alpha-quartz silicon(IV) oxide [P3221], V_Si, charge -1, spin 1/2, about C1 symmetry, nucleus: Si with 4 O at 1.61 to 1.64 Å, 3.68 Å from the atom with the most spin
functional: HSE
remark: this charge is never the stable one; the isotropic part lacks core polarization
isotropic ²⁹Si hyperfine coupling a: 0.75 MHz
axial ²⁹Si hyperfine coupling b (A∥ = a + 2b): 0.26 MHz

Al3Sc [Pm-3m], He trapped at a vacancy of Sc, He next to 12 Al
functional: RPBE on rescaled r²SCAN geometries
remark: not checked against measurements
binding energy of interstitial He to the vacancy (positive if they attract, without zero-point energy): 2.11 eV
binding energy of interstitial He to the vacancy (positive if they attract, with zero-point energy from r2SCAN): 2.14 eV

ZrSi2 [Cmcm], 0.2 at.% excess Si
functional: RPBE + transition-state theory with r²SCAN vibrations
remark: the same calculation in r2SCAN missed its lab check on diffusion in compounds; a lower path may exist
Arrhenius activation energy at 300 °C of the net-transport (not tracer) diffusivity of whole formula units (along a): 2.84 eV
log10 of the net-transport (not tracer) diffusivity of whole formula units in cm²/s at 100 °C (along a): -44.2
log10 of the net-transport (not tracer) diffusivity of whole formula units in cm²/s at 300 °C (along a): -30.7
log10 of the net-transport (not tracer) diffusivity of whole formula units in cm²/s at 400 °C (along a): -27.0

native oxide of molybdenum, modeled as amorphous MoO3 with 4.1 OH per nm², reaction [C4H9O3P]H* + MoO2Cl2 → [C4H9O3P]MoO2Cl* + HCl at a full inhibitor layer of butylphosphonic acid (bound by BuPO3H2 + OH* → PC4H10O3* + H2O; 3.4 per nm²), less one molecule per cell,, in-plane cell area 1.46 nm²
functional: rev-vdW-DF2//r²SCAN+rVV10
remark: not checked against measurements; a structure isn't fully relaxed; one patch of a glass that a learned potential made; the reference layer relaxed to a lower form
reaction energy (from the separated reactants to the separated products): -0.04 eV

Ru(C2H5)(CO)2 adsorbed on Ru(0001)
functional: rev-vdW-DF2
shortest bond from adsorbate Ru to surface Ru: 2.45 Å
shortest bond from adsorbate C to surface Ru: 2.00 Å
longest Ru-C bond length within the adsorbate: 2.35 Å
C-C bond length within the adsorbate: 1.49 Å
Ru-H bond length within the adsorbate: 1.88 Å
C-H bond length within the adsorbate: 1.19 Å

MoSi2-type Ti2Pd [I4/mmm]
functional: PBEsol + Boltzmann transport with electron-phonon scattering
remark: the same calculation in r2SCAN missed its lab check
phonon-limited resistivity at 295 K (along a): 13.6 μΩ cm
phonon-limited resistivity at 295 K (along c): 17.6 μΩ cm
phonon-limited resistivity at 295 K (from the conductivity's mean over directions): 14.7 μΩ cm
electron mean free path at 295 K, as ρλ over the phonon-limited resistivity: 7.49 nm

O2_i molecule in a-In-Ga-Zn-O at an In:Ga:Zn atomic ratio of 4:1:1, void-adjacent site where it sits as triplet O2 in charge state 0, neither O bonded to a metal
functional: HSE06 (relaxed in HSE06)
remark: a learned potential made the glass; not checked against measurements, and a related check on crystals missed; one site in one model
effective correlation energy U: -0.25 eV

dissociation of AlH2Br into AlH2 and Br in the gas phase
functional: CCSD(T)//ωB97X-D3(BJ)
remark: not checked against measurements
bond dissociation energy at 0 K: 4.42 eV

Cu(111) (clean surface), H2O adsorbed on a full inhibitor layer of methanethiol (bound by MeSH → CH3S* + ½ H2; 6.1 per nm²), in-plane cell area 1.48 nm²
functional: r²SCAN+rVV10
remark: this method missed its lab check on layers' densities and losses
molecular adsorption energy (negative if bound): -0.30 eV

Hf0.5Zr0.5O2, tetragonal, S.G. P42/nmc, cation sites 12.5% Ga and 12.5% Ta, fully relaxed Hf12Zr12Ga4Ta4O64 supercell, one special quasi-random structure
functional: DFT-LDA
remark: not checked against measurements
shortest edge of the pseudocubic cell: 4.981 Å
middle edge of the pseudocubic cell: 4.985 Å
longest edge of the pseudocubic cell: 5.149 Å

OH/H2O-terminated GaN(0001) (3:1 ratio, all surface Ga atoms capped), band of the Ga-O stretch of OH2 bonded to Ga (mixed with the torsion of OH bonded to Ga; 3 modes per cell), 1.0 nm² per periodic cell
functional: rev-vdW-DF2
remark: the slab has an unscreened polarization field
mean length of the stretching bonds: 1.958 Å

F on O's site in amorphous In-Ga oxide (In:Ga = 2:1), at an O site originally bonded to Ga at 1.83 Å, In at 2.03 Å, In at 2.11 Å
functional: HSE06 (relaxed in HSE06)
remark: a learned potential made the glass; not checked against measurements; one site in one model
reaction energy of filling the O vacancy (negative if favourable) (from ½F2, charge 0 when empty and +1 when filled, Fermi level at the conduction band minimum): -4.39 eV
reaction energy of filling the O vacancy (negative if favourable) (from ½F2, charge +2 when empty and +1 when filled, Fermi level at the conduction band minimum): -4.09 eV

solution-phase reaction HF + Ga(OH)2(NH2)(H2O) → NH3 + GaF(OH)2(H2O) (solvent: water), solutes in molecular (undissociated) form, 1 M in pure water, implicit solvation only
functional: DLPNO-CCSD(T)/CBS//B3LYP-D4 plus ωB97M-V/SMD solvation
remark: checked against only a few measurements; the continuum hydrates HF too weakly
Gibbs energy of reaction at 25 °C: 2.6 kJ/mol

monoclinic ZrO2(010) between TiN(001) electrodes with 5.5 more O per nm², model's 34 N atoms bonded to six Ti in the electrode in a stack
functional: PBEsol on r²SCAN geometries
remark: atoms' shifts narrowly missed their lab check; one small model of the interface
mean initial-state N 1s binding-energy shift (relative to the mean line inside the electrode): -0.11 eV
lowest initial-state N 1s binding-energy shift (relative to the mean line inside the electrode): -0.34 eV
highest initial-state N 1s binding-energy shift (relative to the mean line inside the electrode): 0.03 eV

gaseous Hf(SiH2I)I3
functional: ωB97X-D3(BJ)
dipole moment: 2.58 D

Ce-doped polar orthorhombic Hf0.5Zr0.5O2 (Pca2₁) with Ce on 25% of cation sites, zero external stress, one Hf12Zr12Ce8O64 SQS supercell, one domain, index 1 for the long axis and 3 for the polar axis, pointing along P relative to fluorite
functional: r²SCAN+rVV10
remark: not checked against measurements
piezoelectric constant e31: -0.71 C/m²
piezoelectric constant e32: -1.20 C/m²
piezoelectric constant e15: -0.07 C/m²
piezoelectric constant e24: 0.71 C/m²

the gas-phase ion-pair formation e⁻ + VO → V⁺ + O⁻ + e⁻
functional: CCSD(T)//ωB97X-D3(BJ)
remark: not checked against measurements; some of this molecule's thresholds have a large triples correction
thermochemical threshold energy at 0 K: 11.96 eV

the reaction Ir(EtCp)(cod)(g) + 15 NH3(g) → Ir(s) + 15 HCN(g) + 51/2 H2(g), cod: 1,5-cyclooctadiene
functional: CCSD(T) with measured sublimation enthalpies
reaction enthalpy at 298 K: 26.19 eV

Al(CH3)F on the Al-terminated (100) surface of RuAl
functional: rev-vdW-DF2
remark: this method missed its lab check
formation energy (against Al(s), CH4(g), HF(g) and H2(g)): -1.61 eV

hydroxylated (0001) surface of wurtzite-type ZnO, bearing 5.6 bridging OH groups per square nanometre, reaction O-H* + SnI4 → O-SnI3* + HI (first ligand exchange), in-plane supercell area 1.08 nm²
functional: ωB97M-V//r²SCAN+rVV10
remark: r2SCAN+rVV10 missed its lab check on barriers; the polar slab has an unscreened field
activation barrier (from an intermediate): 2.47 eV
transition-state energy (relative to the separated reactants): -0.99 eV
reverse barrier (from an intermediate): 1.01 eV
overall barrier (largest rise from any state to a later one, desorption included): 2.47 eV

4H-carborundum [P63mc], Co_Si, 4H polytype, charge 0, spin 1/2, on the hexagonal site of Si, about Cs symmetry, nucleus: Si with 4 C at 1.88 to 1.90 Å, 3.06 Å from the atom with the most spin, mean of 4 alike
functional: r²SCAN on HSE06 geometries
remark: may be spin-contaminated; the isotropic part lacks core polarization
isotropic ²⁹Si hyperfine coupling a: -6.80 MHz
axial ²⁹Si hyperfine coupling b (A∥ = a + 2b): -0.51 MHz

threefold-coordinated Si atom with one dangling bond and three Si neighbours, near the interface between HfO2 and Si(001), 0.7 Å into the Si from interface 2, the lower (001) face of Si against HfO2, total charge +1, reaction: Si-H + H in a bond of the channel → bare Si + H2
functional: r²SCAN
remark: one path at one site in one model; the same calculation in HSE06 missed its lab check
energy of the initial state relative to the neutral dangling bond alone, H2 in the gas and a hole at the valence edge of Si: -0.13 eV
energy of the transition state relative to the neutral dangling bond alone, H2 in the gas and a hole at the valence edge of Si: 0.79 eV
energy of the final state relative to the neutral dangling bond alone, H2 in the gas and a hole at the valence edge of Si: 0.34 eV

W(110) (clean surface), HfI4 adsorbed on a full inhibitor layer of ethanol (bound by EtOH → C2H5O* + ½ H2; 6.7 per nm²), in-plane cell area 1.48 nm²
functional: transition-state theory on r²SCAN+rVV10
remark: not checked against measurements; with estimated vibrations
Arrhenius activation energy of molecular desorption (250 °C): 0.50 eV
log10 of the prefactor of molecular desorption in s⁻¹ (250 °C): 17.8
log10 of the rate constant of molecular desorption in s⁻¹ (150 °C): 11.8
log10 of the rate constant of molecular desorption in s⁻¹ (250 °C): 13.0

a-In-Zn-O (cation ratio In:Zn = 1:3), O atom (bonded to 1 In and 3 Zn; 3.90 Å from the defect) at interstitial H (charge -1; as a hydroxyl; nearest metals In at 2.3 Å, Zn at 2.4 Å, Zn at 2.6 Å, In at 2.7 Å and Zn at 2.7 Å)
functional: LAK on r²SCAN geometries
remark: such values missed their lab check; a learned potential made the glass; it may ionize in a larger cell; metals trap two of the electrons, and in HSE06 such forms are almost never as stable as charge +1
quadrupole coupling C_Q of ¹⁷O: -1.00 MHz